Computed values

Formula, Case, Method, Remark, ⁹¹Zr dipolar hyperfine term T (A∥ = a_iso + 2T) [MHz]
monoclinic ZrO2, "vacancy-F pair (V_O–F_O), charge 0, spin 1/2, on the O site with 4 Zr at a mean 2.21 Å and the O site with 3 Zr at a mean 2.09 Å, about C1 symmetry, nucleus: Zr with 5 O at 2.11 to 2.23 Å and 1 F at 2.23 Å, with the most spin", HSE06 hybrid DFT, "hardly checked against measurements for such a metal; the orbital term is left out, and may be large; the isotropic part lacks core polarization", -11.4